Simulation summary

| Crystal | Space group | System | Functional | Theoretical band gap Eg [eV] |
|---|---|---|---|---|
| orthorhombic ordered Ga₀.₇₅Al₀.₂₅P | Amm2 | -0.75% (001) biaxial strain | PBE0@PBE | 2.8 |
| monoclinic ordered WS₁.₂₅Se₀.₇₅ | Pm | +3% (001) biaxial strain | GW (G0W0 from PBE) | 0.9 |